Calculations on MoWN (P4/nmm) with SevenNet-0 (machine-learned potential) yield an average volume per atom of 12 Å^3/atom.